Simulation summary

Crystal	Symmetry	Case	Method	Remark	Result
α-cristobalite SiO2(101) with 4.9 NH2 per nm²	-	etch step (*O)3Si(NH2) + HF(g) → (*O)2SiF(NH2) + *OH (HF breaking the Si-O back bond, with a neighbouring group of the surface as the proton's relay), 1.63 nm² cell	transition-state theory on rev-vdW-DF2//r²SCAN+rVV10	r2SCAN+rVV10 missed its lab check on barriers; the surface is metastable, as it has a lower form	log10 of the rate of crossing the barrier in s⁻¹ (from the gas at 1 Torr, per free site, 250 °C) -5.5; log10 of the rate of crossing the barrier in s⁻¹ (from the gas at 1 Torr, per free site, 600 °C) -2.4; log10 of the rate constant of crossing the barrier in s⁻¹ (from the adsorbed state, 25 °C) -11.7; log10 of the rate constant of crossing the barrier in s⁻¹ (from the adsorbed state, 250 °C) -1.3; log10 of the rate constant of crossing the barrier in s⁻¹ (from the adsorbed state, 600 °C) 4.2
diamond cubic Si	Fd-3m	Au on Si's site next to interstitial Cr, charge -1, spin 2, about Cs symmetry, nucleus: Cr with 9 Si at 2.48 to 2.80 Å and 1 Au at 2.59 Å, part of the defect and with the most spin	r²SCAN on HSE06 geometries	not checked against measurements; sensitive to the k-mesh; rough, as it's sensitive to the k-mesh; the sign means little, as η is near 1	quadrupole coupling eQVzz/h of ⁵³Cr -6.45 MHz
bulk diffusion of Ta in Ru	-	-	RPBE	the same calculation in r2SCAN missed its lab check	migration barrier of the pair of substitutional Ta and a vacancy on Ru sites 2.18 eV
hexagonal La2O3	P-3m1	Si on La's site next to a vacancy of O, charge +1, on the O site with 4 La at 2.37 to 2.45 Å	DFT (r2SCAN)	-	Bader charge of La (mean over 3 atoms 3.9 Å from the defect's centre) 2.10 e; Bader charge of La (mean over 2 atoms 4.0 Å from the defect's centre) 2.11 e; Bader charge of O (one atom 4.5 Å from the defect's centre) -1.40 e; Bader charge of La (mean over 2 atoms 5.6 Å from the defect's centre) 2.09 e
4H-SiC	P63mc	H-P pair (H_i–P_C), on the hexagonal site of C, net spin 0 μB at charge +2 and 1 μB at charge +1, in a metastable form at charge +2	DFT (r2SCAN)	one charge is never the lowest (negative U); the pair isn't bound at some charges; one vibration describes it poorly; such values missed their lab check	Huang Rhys factor (charge +2, from the geometry of charge +1) 8.9; effective phonon energy (charge +2, along the +2/+1 configuration coordinate) 176 meV; effective phonon energy (charge +1, along the +2/+1 configuration coordinate) 75 meV
aqueous cleavage of the Si-O bond of Si(OH)3-OPO(OH)2 (a cluster model of phosphosilicate glass) by OH⁻ with N(CH3)4⁺	-	3 further explicit waters, etchant at 1 mol/L, its parts already together, associative path	LC-ωPBE-D3(BJ)/SMD//B3LYP-D4	this method missed its lab check	Gibbs energy barrier at 25 °C (largest rise from the reactants or any minimum reached first) 51.6 kJ/mol; log10 of the Eyring rate per bond in s⁻¹ (25 °C, 1 mol/L of preassociated etchant) 3.8
tetragonal (P42/nmc) HfO2 with Se on 3.12% of the anion sites	-	stress-free, Hf32O62Se2 cell	r²SCAN+rVV10	the tetragonal cell is distorted, and is tetragonal only on average	effective coordination number of Hf 6.2; mean bond length of Hf 2.127 Å; effective coordination number of O 3.2; mean bond length of O 2.128 Å; effective coordination number of Se 3.9; mean bond length of Se 2.631 Å
wurtzite GaN	P63mc	P on N's site next to interstitial F, charge +1, Cs symmetry, local vibrational mode: the highest of 4, shared by the defect's F and P	DFT (r2SCAN)	may lie within the host's longitudinal optical band	harmonic wavenumber 775 cm-1
amorphous HfO2 after 0.8 per nm² O-to-2 Br replacements on the bare surface	-	recoil ejection of Hf from the surface, kick along the outward normal to the Hf atom, which has 5 Hf-O and 1 Hf-Br bonds to the surface and lies 1.65 Å below the highest atom, 1.19 nm² cell at 0 K, one trajectory after a recoil of 19.2 eV, the departing fragment being the kicked atoms with any ligands that hung on them, less any that have broken away	r²SCAN molecular dynamics	a learned potential made the glass	rise of the departing fragment (at 109.49 fs) 3.50 Å; rise of the departing fragment (at 145.04 fs) 4.00 Å; rise of the departing fragment (at 184.38 fs) 4.53 Å; rise of the departing fragment (at 212.8 fs) 5.00 Å; rise of the departing fragment (at 244.82 fs) 5.50 Å; rise of the departing fragment (at 286.74 fs) 6.02 Å
bare (001) surface of C54-TiSi2	-	surface Ti atom (bonded to 8 Si, and to 5 C of the adsorbate; 0.4 Å above the adsorbate-free surface's top heavy atom) beside intact adsorbed HfCp(NMe2)3, coverage 0.64 per nm²	r²SCAN ΔSCF on r²SCAN+rVV10 geometries	its lab check passed, but had no case like this; the thin slab distorts; the surface is metastable, as it has a lower form; partly dissociated, with a bond stretched by over 18%; its calibration, in a metal, may not carry over; at best metastable, as a reacted form is lower	core-level Ti 2p3/2 binding energy (from the Fermi level, calibrated to one measured line) 454.24 eV
h-BN	-	Al atom occupying a B lattice site (Al_B), net spin 0 μB at charge 0 and 1 μB at charge -1	HISS	one charge is never the lowest (negative U); from an extrapolated curve; such values missed their lab check	relaxation energy (charge -1, from the geometry of charge 0) 1.32 eV
hydroxylated bixbyite In2O3(111) substrate with 3.4 × 10¹⁴ bridging OH groups/cm²	-	C atom (in CHO2; bonded to H and 2 O) of the adsorbed product of the step OH* + HCOOH → O2CH* + H2O, coverage 0.56 per nm²	PBEsol ΔSCF on r²SCAN+rVV10 geometries	the product may have lower forms; less sure, as electrons probably drifted into a level that the hole pulls down	core-level C 1s binding energy (from the vacuum level of the adsorbate-free surface, calibrated to one measured line) 292.78 eV
CH3OH* → CH3O* + H* on Ir(111) precovered with 9.7 O/nm²	-	1.03 nm² cell	RPBE//rev-vdW-DF2	the layer rearranges into a higher form than its reference, and a lower one may exist; the barrier may be too high, as the path starts above the reactants' lowest state; the search may have missed a lower arrangement of the layer	reverse activation barrier from the separately adsorbed products 0.35 eV
amorphous oxide of In and Zn in the atomic ratio 1:5	-	Zn atom (neighbours O at 1.92, 1.95 and 1.98 Å; H at 1.76 Å; nearest metal Zn at 2.73 Å; 1.76 Å from the defect) at an O vacancy holding one H (charge +1; as H on metal; the missing O was bonded to 4 Zn; nearest metals Zn at 1.9 Å, Zn at 2.0 Å, Zn at 2.0 Å, Zn at 2.6 Å and In at 3.0 Å)	HSE06 ΔSCF on r²SCAN geometries	not checked against measurements; a learned potential made the glass; without the cell's charged background, about 0.2 eV higher per unit of positive charge	core-level Zn 2p binding-energy shift (relative to its element's mean in the defect-free film) 0.41 eV
amorphous In-Ga-Zn-O (In:Ga:Zn = 10:1:1)	-	O atom (neighbours Zn at 2.05 Å (which has 4 O), In at 2.21 Å (5 O), In at 2.22 Å (5 O), In at 2.27 Å (5 O); 1.64 Å from the defect) at an O vacancy (charge +2; the missing O was bonded to 2 In and 1 Zn; nearest metals Zn at 1.9 Å, In at 2.2 Å, In at 2.3 Å, In at 3.2 Å and In at 3.5 Å)	r²SCAN ΔSCF	not checked against measurements; a learned potential made the glass; without the cell's charged background, about 0.2 eV higher per unit of positive charge	core-level O 1s binding-energy shift (relative to its element's mean in the defect-free film) 0.59 eV
amorphous oxide of In and Zn in the atomic ratio 2:1	-	O atom (of a hydroxyl; neighbours In at 2.16 Å (which has 6 O), In at 2.17 Å (5 O), In at 2.33 Å (5 O); H at 0.990 Å; 0.99 Å from the defect) at interstitial H (charge +1; as a hydroxyl; nearest metals In at 2.6 Å, In at 2.6 Å, In at 2.7 Å, Zn at 2.8 Å and Zn at 2.9 Å)	DFT (r2SCAN)	such values missed their lab check; a learned potential made the glass	quadrupole coupling C_Q of ¹⁷O -5.28 MHz; field-gradient asymmetry η 0.38